r²SCAN predicts that a near-interface Ga dangling bond backed by three As, Al<sub>2</sub>O<sub>3</sub> on In<sub>0.5</sub>Ga<sub>0.5</sub>As(110) (1.2 Å into the In0.5Ga0.5As from interface 1, the upper (110) face of In0.5Ga0.5As against Al2O3, total charge 0, reaction: Ga-H + H′2 → Ga-H′ + HH′) (remark: one path at one site in one model; not checked against measurements) has an initial-state energy relative to the isolated neutral passivated site and gas-phase H<sub>2</sub> of 0.59 eV, an energy of the activated complex (ref. charge-neutral passivated site alone and free H<sub>2</sub>) of 1.29 eV and a relative energy of the final state (zero = neutral passivated site alone + H<sub>2</sub> gas) of 0.10 eV.
HSE06+D3(BJ) predicts that an O dangling bond (backed by one Al and one H) near the interface of amorphous Al2O3 on monolayer WSe2 (0.9 Å into the amorphous Al2O3 from interface 2, total charge 0, reaction: O-H + H′2 → O-H′ + HH′) (remark: one path at one site in one model; an end point may not be fully relaxed; not checked against measurements) has an initial-state energy relative to the isolated neutral passivated site and gas-phase H<sub>2</sub> of 0.30 eV and a relative energy of the final state (zero = neutral passivated site alone + H<sub>2</sub> gas) of 0.30 eV.
HSE06 predicts that a dangling bond on Si back-bonded to one Ge, one O and one Si near the interface between SiO<sub>2</sub> and Si<sub>0.5</sub>Ge<sub>0.5</sub>(001) strained to the Si lattice (0.7 Å into the Si0.5Ge0.5 from interface 2, total charge 0, reaction: Si-H + H′2 → Si-H′ + HH′) (remark: one path at one site in one model; the reactants have a lower arrangement; this method missed its lab check) has an initial-state energy relative to the isolated neutral passivated site and gas-phase H<sub>2</sub> of 0.72 eV.